First-principles data

When AgAu₂InBi₂ (P-4m2, no. 115) is calculated with WC, the theoretical VBM–CBM gap is 0.00 eV.
When Zn₃MnO₄ (Pmmm, no. 47) is calculated with HISS, the magnetization M is 0.00 Bohr magnetons per atom.
We ran LDA+SOC on MnPdP (Pmmn, no. 59) (↑↓↑↓ spin order) and found that its maximum spin magnetic moment on a single atom is 0.000 μB.
We ran PBEsol on SrBi2O6 (P-31m) (+3% uniaxial strain along [11-20]) (remark: doubtful: two programs disagree under PBEsol) and found that its k (589 nm) is 0.343.
When C6H6FNO (P21) is calculated with r2SCAN+D3(BJ), the theoretical minimum direct band gap is 3.846 eV.
When Fe₂Pd₃Au (P4/mmm, no. 123) (ferromagnetic configuration) is calculated with r²SCAN (remark: doubtful: it includes the strain energy of another functional's geometry), the E_form is -0.12 eV atom⁻¹.
We ran MS2 on Zr₂Co₂Li (Immm, no. 71) (uniaxial [010] strain of -1%) and found that its volume is 15.2 Å3/atom.
We ran LDA on H₈TiAs₂F₆ (P-3m1, no. 164) (remark: doubtful) and found that its CBM effective mass is 4.70 m_e.
When Zr₂Ta₂C₃ (C2/m, no. 12) is calculated with PBEsol (remark: without LO-TO splitting), the ω_max(Γ) is 685 cm^-1.
When Al₅PtCo₂ (I4/mmm, no. 139) is calculated with EAM (force field) (remark: doubtful: it relaxed to a cell whose proportions differ from the given one's by over 8%), the lowest optical phonon frequency at Γ (imaginary shown as negative) is 95.07 cm^-1.
When Cd₃MnS₂Se₂ (R-3m, no. 166) is calculated with MACE-MPA-0 (machine-learned potential), the bulk elastic modulus is 67 GPa.
We ran PBEsol+SOC on PuOs2Ge2 (I4/mmm) and found that its magnetization M is 0.90 Bohr magnetons per atom.
When Ga₃AlNP₃ (Amm2, no. 38) is calculated with r²SCAN, the lattice parameter a is 3.655 Å, the unit-cell parameter b is 7.400 Å, the c is 10.43 Å, the mass density is 4.041 g/cc and the nearest-neighbor distance averaged over all atoms is 2.171 Å.
When a two-dimensional crystal of WMo₂S₆ is calculated with TASK, the theoretical minimum direct band gap is 1.841 eV.
When Ni3In (Pm-3m) (+5.4% shear strain between [110] and [001]) is calculated with rVV10, the DOS near E_F (about ±0.2 eV) is 1.022 states/eV per atom, the ⟨v_F⟩ is 2.278 10⁵ m/s, the degree of spin polarisation around E_F is -51.49 %, the maximum spin magnetic moment on a single atom is 0.261 μB, the total energy per atom referenced to zero strain is 11.00 meV atom⁻¹ and the shear stress is 4.906 GPa.
We ran vdW-DF-cx on Ni₂Se₃ (R-3m, no. 166) and found that its DOS near E_F (about ±0.2 eV) is 0.611 states/eV per atom.
We ran r2SCAN+rVV10 on Sb₂CuTe₄ (P3m1, no. 156) and found that its E_form is 0.05 eV atom⁻¹.
When LiVBr₄ (P2/m, no. 10) (magnetic ordering: UUD) is calculated with HSE06 (remark: doubtful), the theoretical VBM–CBM gap is 2.28 eV.
When Ti₃Ni₄ (R-3, no. 148) (6 GPa) is calculated with r²SCAN, the DOS near E_F (about ±0.4 eV) is 0.764 states/eV per atom.
We ran r²SCAN on Nb₈Al (I4/mmm, no. 139) (in the unit cell of Nb₈In) and found that its nearest-neighbor distance averaged over all atoms is 2.866 Å and its mean Al-site bond distance (CN = 8) is 2.873 Å.
We ran HSE06 on wurtzstannite Cu₂ZnSnS₄ (+2.4% (010) biaxial strain) and found that its theoretical VBM–CBM gap is 1.31 eV.
When ZnGeSe (P3m1, no. 156) is calculated with PET-MAD-S 1.6 (machine-learned potential), the lowest optical phonon frequency at Γ (imaginary shown as negative) is -32.84 cm^-1.
When Pt5Cu7 (Cmmm) (on the lattice of Ni5Cu7) is calculated with r²SCAN, the DOS near E_F (about ±0.4 eV) is 0.502 states/eV per atom, the polycrystalline shear modulus in the Voigt-Reuss-Hill approximation is 104.0 GPa, the E_VRH is 291.6 GPa, the ν (Hill average) is 0.402, the polycrystalline longitudinal elastic wave velocity v_l is 5.958 km s⁻¹ and the v_t (polycrystal) is 2.411 km s⁻¹.
We ran PET-OMAD-S (machine-learned potential) on Mg2Cd2TeSe3 (Pm) and found that its v_t (polycrystal) is 1.654 km s⁻¹ and its Θ_D (elastic) is 181.4 K.